First-principles data

At the GGA-PBEsol level, BAl6N6As [R3m] shows a wavenumber of the lowest-lying optical phonon at the Brillouin zone centre (negative if imaginary) of 33.03 cm-1.

At the SCAN+rVV10 level, S₂Sc₃ [R3̄m] (+1.2% strain applied along the [0001] axis) shows an electronic density of states near the Fermi level (within about 0.2 eV) of 0.845 states/eV per atom.

At the SOGGA level, Rb2CaMgAs2 [P-4m2] (on the lattice of Rb2CaMgSb2) (remark: doubtful) shows an average electronic part of the relative permittivity of 7.188 and a static refractive index n(0) averaged over directions of 2.681.

According to MACE-MPA-0 (machine-learned potential), In3AlN3As [Cm] has a formation enthalpy of -0.15 eV per atom.

At the GGA-PBEsol level, SSe₃Sr₆Te₂ [C2/m] (remark: doubtful) shows an effective mass of electrons of 0.36 m0.

According to OFR2, Al₂CuNb [P4/mmm] (lattice parameters set to TiNbAl₂ values) has an electronic density of states near the Fermi level (within about 0.2 eV) of 0.298 states/eV per atom and a ⟨vF⟩ of 5.489 10⁵ m/s.

At the rSCAN level, AlAsGaP [R3m] (-3% strain applied along the [0001] axis) shows a computed Eg^dir of 1.356 eV.

At the CAM-B3LYP level, BeZn3Te4 [P-43m] (-3% biaxial strain in the (001) plane) shows a computed band gap of 5.06 eV.

According to r2SCAN meta-GGA, C₂GeMgMo₄ [P6̄m2] has a formation enthalpy of -0.06 eV per atom.

At the r²SCAN+rVV10 level, F₆RbRh [R3̄m] shows a maximum site-projected spin moment of 1.119 μ_B.

According to PET-OMat-S (machine-learned potential), IrPt₂Sn [P4/mmm] has a G_VRH of 83.92 GPa, a Hill-averaged Young's modulus of 222.5 GPa, an elastic constant C11 of 300.5 GPa, an elastic constant C12 of 170.5 GPa, an elastic constant C13 of 167.9 GPa and an elastic constant C33 of 301.2 GPa.

According to HSE06 hybrid DFT, C₂Ge₂Ti₃V [P3m1] has a volume of 12.7 A^3/atom.